Crystal  Space group  System  Method  Remark  Result  lab value
Sn4Ge3  C2/m  -  LDA (VWN)  -  electronic density of states near the Fermi level (within about 0.2 eV) 0.459 states/eV per atom  -
CoCu (100)  C2/m  16.5 Å thick  DFT (PBE)  -  work function φ 4.8 eV  -
TiTa2NbAl12  Pmmm  Zr dopant on a Ta site (ZrTa), site fraction 1/4  r2SCAN meta-GGA  -  electronic density of states near the Fermi level (within about 0.4 eV) 0.260 states/eV per atom  -
SbBr3  R-3  Pb substituting for Sb, 1 in 8  r2SCAN+D3(BJ)  -  a 7.066 Å; c 19.04 Å; avg. dopant–NN distance (6 neighbors) 3.018 Å; per-atom volume change ΔV/V0 -3.523 %  -
TiSi (titanium monosilicide)  Cmmm  (010)-oriented surface, 8.4 Å thick  DFT-LDA  doubtful: it includes the strain energy of another functional's geometry  γ_surf 1.5 J/m^2  -
ordered Mg0.5Zn0.5O  P-4m2  neutral Zn vacancy defect (VZn), periodic cell with 32 atoms  DFT (PBEsol)  -  calculated largest energy gap near the Fermi level 2.068 eV; calculated HOMO-LUMO energy gap ΔEHL 0.000 eV  Mg0.5Zn0.5O (alloy): band gap = 4.5 eV (film)
ordered SnS0.25Se0.25Te0.5  P2/m  neutral S vacancy defect (VS), biaxial ε∥ = -1.5%, (001) plane in the ordered lattice's basis, cell size 32 atoms, μi at pure-element values  DFT (PBE)  -  formation enthalpy 1.8 eV  -
InSn (110)  P4/mmm  4.7 Å thick  DFT (PBE)  -  calculated VBM–CBM gap 0.0 eV  bulk InSn (phase not stated): band gap = 0 eV (a metal, no gap)
CdIn (010)  Cmmm  4.7 Å thick  DFT (PBE)  -  work function φ 4.0 eV  -
TiO2 (titanium(IV) oxide)  I4_1/amd  In dopant on a Ti site (InTi), +2.4% biaxial strain in the (001) plane, 1/8 doping  DFT (PBEsol)  -  total spin magnetic moment of the cell 1 μB; highest spin magnetic moment among all atomic sites 0.066 μB  -
ordered Ta0.5Nb0.5C (11-20)  R-3m  9.4 Å thick  PET-OMAD-S (machine-learned potential)  -  γ_surf 3.3 J/m^2  -
ordered AlP0.75As0.25 (010)  Cm  3.9 Å thick  HSE06@PBE  -  calculated VBM–CBM gap 3.0 eV  -
tetragonal rutile vanadium(IV) oxide (001)  -  5.7 Å thick  DFT (PBE)  -  work function φ 4.9 eV  VO2 (P21/c): work function = 4.81 eV
ordered W0.5Mo0.5Se1.5Te0.5  P3m1  -  PBE0  -  calculated largest energy gap near the Fermi level 1.772 eV; calculated HOMO-LUMO energy gap ΔEHL 1.772 eV  -
WP (tungsten monophosphide)  P-6m2  (11-20)-oriented surface, 8.0 Å thick  revPBE  doubtful: it includes the strain energy of another functional's geometry  γ_surf 2.3 J/m^2  -
4H-metallic silver (0001)  P6_3/mmc  16.9 Å thick  SCC-DFTB (tight binding)  -  γ_surf 1.1 J/m^2  Ag (Fm-3m): mean surface energy = 1.13 J/m²